HfSiO4 (space group I41/amd), vanadium (V, which isn't a vacancy) on Hf's site, charge -1, spin 1, about Cs symmetry, nucleus: V with 7 O at 2.01 to 2.28 Å, part of the defect and with the most spin / DD-PBE0 on HSE06 geometries (remark: not checked against measurements) / quadrupole coupling eQVzz/h of ⁵¹V 8.31 MHz
rutile SnO₂, vanadium atom occupying a tin lattice site, charge 0, spin 1/2, about D2h symmetry, nucleus: V with 6 O at 1.95 to 1.97 Å, part of the defect and with the most spin / r²SCAN on HSE06 geometries (remark: not checked against measurements) / quadrupole coupling eQVzz/h of ⁵¹V -7.93 MHz
monoclinic ZrO2 (space group P21/c), vanadium (V, which isn't a vacancy) on Zr's site, charge 0, spin 1/2, about C1 symmetry, nucleus: V with 6 O at 1.76 to 2.35 Å, part of the defect and with the most spin / PBEsol on HSE06 geometries (remark: not checked against measurements) / quadrupole coupling eQVzz/h of ⁵¹V -8.49 MHz